Simulation summary

* Hf2TiS6 in C2/m, sheet, 2 layers: r2SCAN+D3(BJ) calculated bandgap energy 0.87 eV
* (001)-oriented CaI$_{2}$ surface in Pnnm, no. 58, 9.1 Å film: HSE06@PBE electron affinity 2.08 eV
* ordered Mg$_{0.5}$Zn$_{0.5}$I$_{2}$ in P2/m, no. 10, ultrathin sheet, 2 layers: HSE06@PBE electron affinity 3.90 eV
* Pb2SSe in P4/mmm, (110) surface, 8.9 Å film: DFT (LDA) electron affinity 3.95 eV
* ordered GaTe$_{0.25}$Se$_{0.5}$S$_{0.25}$ in P3m1, no. 156, neutral gallium-on-tellurium antisite defect (Ga$_{Te}$), 32-atom cell: DFT (LDA) (remark: doubtful: the moment doesn't fit the electron count, so bands are partly filled on this k-mesh) calculated energy of the lowest unoccupied state relative to the highest occupied state 0.000 eV
* PbSn in Cm, no. 8: vdW-DF-C09 N(E) within ~0.4 eV of E$_{F}$ 0.213 states/eV per atom
* La$_{2}$ScInO$_{6}$ in P2$_{1}$/c, no. 14: DFT-PBEsol volume per atom 13.5 Å3/atom
* ordered NaReAs$_{0.5}$P$_{0.5}$ in P4mm, no. 99, neutral vacant phosphorus site (Va$_{P}$), under +3% of biaxial strain in the (001) plane, 24-atom cell: DFT-PBE N(E) within ~0.4 eV of E$_{F}$ 0.604 states/eV per atom
* (110)-oriented HfPdBi surface in I4mm, no. 107, 11.9 Å film: r2SCAN+SOC N(E) within ~0.2 eV of E$_{F}$ 0.627 states/eV per atom
* ordered GeTe$_{0.5}$S$_{0.5}$, ultrathin sheet: PW91 enthalpy of formation -0.12 eV/atom
* (11-20)-oriented ordered Cd$_{0.5}$Hg$_{0.5}$S surface in R3m, no. 160, 8.3 Å film: HSE06@PBE calculated smallest direct gap 1.995 eV
* InGaP2 in Cm: DFT-PBE excess enthalpy over a mechanical mixture of P63mc GaP and P63mc InP 11.35 meV per atom
* ordered PtSe$_{1.5}$Te$_{0.5}$ in P3m1, no. 156, ultrathin sheet, 2 layers: PBE+D3(BJ) cleavage energy 0.82 J m-2
* ordered HfTa$_{1.5}$Nb$_{1.5}$C$_{4}$ in Cm, no. 8, oxygen dopant on a carbon site (O$_{C}$) (site 1 of 8), 6.25% O: DFT-r2SCAN unit-cell edge length a 20.91 Å, lattice constant b 3.190 Å, c-axis lattice parameter 5.525 Å, average distance from the dopant site to its 6 nearest neighbors 2.355 Å, relative variation of the volume per atom -0.010 %
* rock-salt AlN: HSE06@PBE calculated bandgap energy 5.98 eV; vs experiment: AlN (wurtzite, P63mc): band gap 6.2 eV (300 K, direct)
* (111)-oriented NiSi$_{2}$ surface in Fm-3m, no. 225, 9.3 Å film: DFT-PBEsol average nearest-neighbor distance ⟨d$_{NN}$⟩ 2.305 Å, slab thickness between the outermost nuclei 7.513 Å, shortest interatomic contact 2.294 Å